Calculated properties

A (001)-oriented surface of FeSi-type cobalt monosilicide (6.6 Å film) was studied in PBEsol, where its mean distance to the nearest neighbour equals 2.280 Å, its distance between the film's outermost nuclei equals 5.060 Å and its shortest distance between two atoms equals 2.261 Å. A (010)-oriented surface of TaNbN2 [Pmc21, no. 26] (5.7 Å film) was studied in PBE, where its mean distance to the nearest neighbour equals 2.005 Å, its distance between the film's outermost nuclei equals 4.262 Å and its shortest distance between two atoms equals 1.980 Å. A 2D form of BiSbOS2 was studied in r2SCAN, where its mean distance to the nearest neighbour equals 2.328 Å, its height between the outermost atoms equals 3.285 Å, its lattice constant a equals 4.141 Å, its lattice constant b equals 10.31 Å, its mean distance from Sb to its 3 nearest neighbours equals 2.373 Å and its mean distance from Bi to its 3 nearest neighbours equals 2.444 Å. The (010) surface of Ge2N2O [Cmc21] (11.6 Å film) was studied in PBEsol, where its mean distance to the nearest neighbour equals 1.776 Å, its distance between the film's outermost nuclei equals 10.22 Å and its shortest distance between two atoms equals 1.719 Å. Within LDA, a (0001)-oriented surface of hexagonal close-packed nickel (11.9 Å film) is found to have a mean distance to the nearest neighbour of 2.411 Å, a distance between the film's outermost nuclei of 9.882 Å and a shortest distance between two atoms of 2.407 Å. Within PBE, a (11-20)-oriented surface of Ga2Al2Sb3As [R3m, no. 160] (8.7 Å film) is found to have a mean distance to the nearest neighbour of 2.600 Å, a distance between the film's outermost nuclei of 7.249 Å and a shortest distance between two atoms of 2.449 Å. A (001)-oriented surface of LiI (lithium iodide) [Fm-3m, no. 225] (5.9 Å film) was studied in PBEsol, where its mean distance to the nearest neighbour equals 2.788 Å, its distance between the film's outermost nuclei equals 3.228 Å and its shortest distance between two atoms equals 2.788 Å. A 2D form of HfSeTe [P-3m1, no. 164] (2 layers) was studied in PBE+D3(BJ), where its mean distance to the nearest neighbour equals 2.736 Å, its height between the outermost atoms equals 9.691 Å and its mean spacing of the layers equals 6.188 Å.